Computed values

According to HSE, Ba2AuSe [Pmmn] has a calculated energy gap of 0.00 eV. According to r²SCAN+rVV10, Fr2HCl [R-3m] has an n-type DOS effective mass of 0.46 m_0, a conduction band effective density of states Nc at room temperature of 7.9e+18 per cm³, an energy separation to the next conduction band of 1.65 eV, a mh* of 5.7 m_0, a valence-band density-of-states effective mass of 13 m_0 and an effective density of states for holes at room temperature of 1.2e+21 per cm³. According to r²SCAN, AlZnCu4TiSc [P4/mmm] has an interband imaginary permittivity ε″ at 3 eV of 11 and an interband imaginary permittivity ε″ at 5 eV of 13. At the r²SCAN level, ordered Ge0.5Si0.5O2 [I-4] shows a V/N of 15.3 Å³/atom.